Calculations on Cd3Te2S (P3m1, no. 156) with r²SCAN+rVV10 yield a V/N of 31.2 Å3/atom.